First-principles data

Ti substituting for Ni at the Σ3 (111)[1-10] symmetric tilt boundary in fluorite NiSi2, one solute per 0.88 nm² of boundary area
functional: PBEsol
remark: not checked against measurements; a lower, rearranged form isn't counted; the solute relaxes over 1 Å off that site
segregation energy from its most stable form, off the lattice sites beside an empty Ni site, in bulk NiSi2 (negative if bound) (most stable site): -0.71 eV